quartz (silica) (No. 154), substitutional carbon on the oxygen site paired with substitutional phosphorus on the silicon site, q = +1, point group C1 / PBEsol at r2SCAN's lattice / mean distance from P to 3 O neighbours (for the defect's P) 1.549 Å / bond length C-P (at the defect) 1.712 Å
zircon-type hafnium silicate, substitutional phosphorus on the silicon site, charge state -1, Cs symmetry / HSE06 at r2SCAN's lattice / mean distance from P to 3 O neighbours (for the defect's P) 1.578 Å